| Formula | Space group | Case | Functional | Remark | Result |
|---|---|---|---|---|---|
| AuF2 | Cmce | Cu substituting for Au, 1 in 8 | HSE06+D3(BJ) | - | electronic DOS in a window of about ±0.4 eV centered on the Fermi energy 0.000 states/eV per atom; total spin moment m$_{s}$ of the cell 0.000 μ_B; maximum spin magnetic moment on a single atom 0.796 μ_B |
| calcium palladium silver arsenide (Ca$_{2}$Pd$_{3}$AgAs$_{4}$) | P$\bar{4}$m2, #115 | neutral As-on-Ag antisite, 40-atom cell | r2SCAN+D3(BJ)-ATM+SOC | - | electronic DOS in a window of about ±0.4 eV centered on the Fermi energy 0.347 states/eV per atom |
| niobium cobalt silicide (NbCoSi) | P4/nmm, #129 | In dopant on a Si site, 1 in 8 | DFT-HSE06 | - | electronic DOS in a window of about ±0.4 eV centered on the Fermi energy 0.315 states/eV per atom |
| strontium platinum nickel germanide (Sr$_{2}$PtNi$_{3}$Ge$_{4}$) | P$\bar{4}$m2, #115 | neutral Ge monovacancy (site 2 of 3), 30-atom cell | DFT-PBEsol | - | electronic DOS in a window of about ±0.4 eV centered on the Fermi energy 0.640 states/eV per atom |
| intermetallic Pt$_{2}$ZnGa$_{2}$ | P$\bar{3}$m1, #164 | Ag dopant on a Zn site, 1 in 6 | DFT-PBEsol | - | electronic DOS in a window of about ±0.4 eV centered on the Fermi energy 0.323 states/eV per atom |
| GaIn$_{5}$N$_{5}$Sb | P3m1, #156 | neutral N monovacancy (site 4 of 5), 36-atom cell | mBEEF | - | electronic DOS in a window of about ±0.4 eV centered on the Fermi energy 0.147 states/eV per atom |
| HfSeTe | Cm, #8 | neutral Hf monovacancy (next to 4 Se and 2 Te), 27-atom cell | SG4 | - | electronic DOS in a window of about ±0.4 eV centered on the Fermi energy 0.405 states/eV per atom |
| Hf2As | P4/nmm | - | MS-B86bl | doubtful | electronic DOS in a window of about ±0.4 eV centered on the Fermi energy 0.514 states/eV per atom |
| intermetallic Zr$_{2}$Ti$_{3}$Al$_{3}$ | F222, #22 | - | DFT-PBEsol | - | electronic DOS in a window of about ±0.4 eV centered on the Fermi energy 1.022 states/eV per atom; Ti$_{5}$Al$_{3}$–Zr$_{5}$Al$_{3}$ mixing energy (Fmmm endmembers as reference) 6.086 meV per atom |
| La2Ir | P-3m1 | neutral H interstitial, 27-atom cell | r2SCAN+D3(BJ) | - | electronic DOS in a window of about ±0.4 eV centered on the Fermi energy 0.769 states/eV per atom |
| gadolinium nickel oxide (GdNiO$_{3}$) | R$\bar{3}$c, #167 | - | PBEsol+U+SOC | - | electronic DOS in a window of about ±0.4 eV centered on the Fermi energy 0.341 states/eV per atom; maximum spin magnetic moment on a single atom 6.815 μ_B; maximum magnitude of the site-projected orbital moment 0.023 μ_B |
| Nb4SnC2S | P-6m2 | - | DFT-PBEsol | - | electronic DOS in a window of about ±0.4 eV centered on the Fermi energy 0.464 states/eV per atom |